Computed values

* NbPd₇ (Cmmm, No. 65): r²SCAN B0 195 GPa
* Ba₂ScO₄ (I4/mmm, No. 139): r²SCAN theoretical density 5.48 g/cm³, energy relative to competing phases 55 meV per atom, E_coh per atom 5.77 eV atom⁻¹, total DOS at the Fermi energy 0.61 per eV per atom
* Sc₃Ni₄Ge₄(121) surface (Immm, No. 71), no spin: r²SCAN+rVV10 work function Φ 4.31 eV
* Zn3ScGaO6 (R3m): r²SCAN a-axis lattice thermal conductivity at room temperature (r2SCAN, phonon BTE) 23.81 W/m-K, b-axis lattice thermal conductivity at room temperature from the Boltzmann transport equation with r2SCAN 23.81 W/m-K, κph ∥ c (300 K, BTE, r2SCAN) 10.82 W/m-K, κ-weighted median phonon MFP (r2SCAN, BTE, 300 K) 79.6 nm, lattice contribution to the thermal conductivity at room temperature (directional average, single isotope per element, r2SCAN + BTE) 20.34 W/m-K, four-phonon scattering rate of heat-carrying phonons normalized to their total rate at room temperature (Boltzmann equation, r2SCAN functional) 7.0 %
* skutterudite Sn3Ir2Se3 (R-3): r²SCAN net spin moment 0.00 μB/atom
* NiMnF₆ (R3̄, No. 148), start: r²SCAN: DFT (r²SCAN) band gap of the r2SCAN starting point for G0W0 1.94 eV
* BaY₂(TeO₃)₄ (P1̄, No. 2): r²SCANh theoretical min. direct gap 4.84 eV, theoretical density 4.79 g/cm³, energy relative to competing phases 43 meV per atom
* CaCr4C4 (I4/m): PBEsol shear modulus 81 GPa, E-modulus 214 GPa